DFT results

trigonal Zn2Ag2Sr3As4 in P-3m1, with the lattice vectors of Sr3Ag2Zn2P4 by GGA-PBEsol → mean density of states in a window of roughly ±0.4 eV centred on EF 0.134 states/eV per atom